DFT results

[SevenNet-l3i5 (machine-learned potential)] Mo2Al [P-3m1]: min. optical phonon freq. at Γ (imag. as negative) = 132.4 1/cm
[PET-OMat-S (machine-learned potential)] ScCu2AlO4 [P-3m1]: min. optical phonon freq. at Γ (imag. as negative) = 51.50 1/cm, isotropic average of the lattice thermal conductivity tensor at room temperature = 12.66 W/mK, 300 K lattice thermal conductivity (LTC) transverse to the c axis = 10.46 W/mK, c-axis phonon thermal conductivity κph at room temperature = 17.07 W/mK, lattice thermal conductivity (κxx + κyy + κzz)/3 at room temperature with one isotope per element = 12.79 W/mK
[PET-OMat-S (machine-learned potential)] BaPbMo2O8 [I-4]: frequency of the highest optical mode at Γ in the computed cell = 814.5 1/cm, energy of mixing ΔE_mix (reference states: PbMoO4 and BaMoO4, both in space group I41/a) = 6.318 meV atom⁻¹
[r2SCAN meta-GGA] ordered Hf0.5Zr0.5Ag5 [I4/mmm]: electronic density of states near the Fermi level (within about 0.4 eV) = 0.499 states/eV per atom, frequency of the highest optical mode at Γ in the computed cell = 204.7 1/cm, energy of mixing ΔE_mix (reference states: ZrAg5 and HfAg5, both in space group P4/mmm) = 0.806 meV atom⁻¹
[DFT (PBEsol)] Ni9CdIn2 [P-3m1] (remark: without LO-TO splitting): top zone-centre optical mode = 265 1/cm
[r2SCAN meta-GGA] MgZr3 [I4/mmm], under biaxial strain of -1.5% in the (001) plane (remark: without LO-TO splitting): top zone-centre optical mode = 278 1/cm
[DFT-LDA] Ba6Sr2MgCa3 [Imm2] (remark: doubtful: it includes the strain energy of another functional's geometry): energy of mixing ΔE_mix (reference states: Ba2SrCa and Ba2MgCa, both in space group F-43m) = 14.10 meV atom⁻¹
[r2SCAN meta-GGA] SrSn4Se3S2 [Immm]: frequency of the highest optical mode at Γ in the computed cell = 224.6 1/cm
[PET-OMAD-S (machine-learned potential)] NaTlCdTe2 [C2/m]: min. optical phonon freq. at Γ (imag. as negative) = 19.97 1/cm
[MS0] Ti4Ru3Cu [Pmmm] (remark: doubtful: it includes the strain energy of another functional's geometry): ΔEf = -0.67 eV per atom
[PET-MAD-S 1.6 (machine-learned potential)] Ca2FeCo3Si2P2 [C2]: min. optical phonon freq. at Γ (imag. as negative) = 164.1 1/cm
[DFT (PBEsol)] Ti2GaS [R3m]: ΔEf = -0.94 eV per atom
[PBEsol on HSE06 bands+SOC] Ga2AlPAs2 [P3m1]: electron mobility averaged over all directions at room temperature = 264.2 cm²/Vs, 300 K electron mobility parallel to the basal plane = 274.9 cm²/Vs, c-axis electron mobility at room temperature = 242.8 cm²/Vs, hole mobility μh at room temperature (averaged over directions) = 490.7 cm²/Vs, mobility of holes parallel to the basal plane at room temperature = 671.8 cm²/Vs, c-axis μp at room temperature = 128.7 cm²/Vs
[r2SCAN meta-GGA] Zr3NbN4 [I4/mmm]: crystal density = 7.488 g/cm^3, nearest-neighbor distance averaged over all atoms = 2.265 Å, length of lattice vector a = 4.544 Å, cell parameter along the c axis = 9.076 Å, mean Zr-site bond distance (CN = 6) = 2.270 Å
[r2SCAN meta-GGA] YAl2Ga2N5 [R3m]: ΔEf = -1.08 eV per atom
[MACE-MPA-0 (machine-learned potential)] Al4NPSb2 [Pm]: incompressibility = 70 GPa
[r2SCAN+rVV10] MoTe2 [P-6m2]: min. optical phonon freq. at Γ (imag. as negative) = 117.8 1/cm
[r2SCANh] SrWO4 [P2/c]: calculated minimum vertical band gap = 4.740 eV
[r2SCAN meta-GGA] CoNiRu4 [P4/mmm] (remark: without LO-TO splitting): top zone-centre optical mode = 255 1/cm
[HSE06 hybrid DFT] LuInV2O8 [I-4]: volume per atom = 11.1 Å^3/atom
[r2SCAN+rVV10] BaAuGa3 [I4mm]: electronic density of states near the Fermi level (within about 0.2 eV) = 0.391 states/eV per atom
[HSE06 hybrid DFT] InGa2As3 [Imm2]: calculated minimum vertical band gap = 0.942 eV
[PBEsol+D3(BJ)+SOC] In2Al2PSb2As [Pmm2]: volume per atom = 26.8 Å^3/atom
[MACE-MPA-0 (machine-learned potential)] ordered Ga0.8Al0.2Sb [Imm2], applied [001]–[010] shear of +4.5%: ΔE vs. the undeformed cell = 6.690 meV atom⁻¹, σ_shear = 1.591 GPa